{"formula": "orthorhombic La3SnAs", "sg": "#62", "xc": "r2SCAN+rVV10", "5d orbital population per La atom (occupied states)": 2.1, "occupied La 5d band centre relative to EF [eV]": -1.75, "4f orbital population per La atom (occupied states)": 0.1, "occupied La 4f band centre relative to EF [eV]": -1.50, "5s orbital population per Sn atom (occupied states)": 1.4, "occupied Sn 5s band centre relative to EF [eV]": -6.84}
{"formula": "trigonal SrPtRuO6", "sg": "#149", "xc": "r2SCAN", "real relative permittivity (n² − k²) at 633 nm": 1.7, "imaginary permittivity ε″ at 633 nm": 1.1}
{"formula": "ScZrIr", "sg": "Pnma", "xc": "r2SCAN", "wavelength of the reflectance dip [nm]": 490, "dip reflectance [%]": 42}
{"formula": "rhombohedral BaZn2(PO4)2", "sg": "#148", "xc": "HSE06", "theoretical smallest valence-to-conduction band separation at the same k-point [eV]": 6.13, "theoretical band gap including spin-orbit coupling [eV]": 6.12}
{"formula": "C16H15N3O4", "sg": "P-1", "xc": "r2SCAN+rVV10", "2p orbital population per N atom (occupied states)": 3.1, "centroid of the occupied N 2p PDOS (E_VBM = 0) [eV]": -6.25}
{"formula": "double perovskite Sr2YOsO6", "xc": "r2SCAN", "conduction-band effective mass [m_e]": 0.95}
{"formula": "rhombohedral CsSmSe2", "sg": "#166", "xc": "r2SCAN+rVV10", "hole effective mass in the ab plane [m_e]": 0.54, "hole effective mass along the c axis [m_e]": 3.6}
{"formula": "monoclinic Rb2Cu3CrF12", "sg": "#12", "xc": "HSE06", "theoretical band gap in one spin channel [eV]": 4.88}
{"formula": "monoclinic LiCaTiF6", "sg": "#9", "xc": "r2SCAN+U", "Js [T]": 0.10}
{"formula": "monoclinic C5H5ClN2", "sg": "#14", "xc": "r2SCAN+rVV10", "mean atoms-in-molecules (AIM) charge on C [e]": 0.34, "mean atoms-in-molecules (AIM) charge on H [e]": 0.24, "mean atoms-in-molecules (AIM) charge on N [e]": -1.31, "mean atoms-in-molecules (AIM) charge on Cl [e]": -0.26}
{"formula": "monoclinic Fe2Co", "sg": "#12", "xc": "r2SCAN", "magnetization M [μB/atom]": 2.4}
{"formula": "rhombohedral SrCaMg2Au4", "sg": "#166", "xc": "r2SCAN", "ħω_p (intraband, unscreened) [eV]": 5.67, "smallest eigenvalue of the unscreened plasma frequency tensor [eV]": 3.87, "lowest-energy plasmon [eV]": 8.12, "negative of the ratio of the real to the imaginary part of the permittivity at 633 nm": 0.79, "solar-weighted absorptance of an optically thick sample [%]": 31, "luminous transmittance of a 10 nm thick film [%]": 38}
{"formula": "rhombohedral Pu2Br4F", "sg": "#166", "xc": "r2SCAN+U", "density of states at the Fermi energy [per eV per atom]": 1.36}
{"formula": "tetragonal CaBi(AsO4)2", "sg": "#82", "xc": "r2SCAN", "E_f [eV atom⁻¹]": -1.7}
{"formula": "NaLi2IBr2", "sg": "Cmc21", "xc": "r2SCAN+rVV10 shifted to the HSE06 gap", "RI at 589 nm (along a)": 1.73, "real part of the refractive index for E ∥ b at 589 nm": 1.72, "index of refraction for c-polarized light (589 nm)": 1.73}
{"formula": "SbP2O6F", "sg": "C2/c", "xc": "r2SCAN", "F-site Vzz [×10²¹ V/m²]": 14.2, "(Vxx − Vyy)/Vzz at the F site": 0.02}